Rb2MgZn2Si2H12 (R-3m, #166)
functional: HSE06
calculated smallest direct band-gap energy Eg,dir: 3.88 eV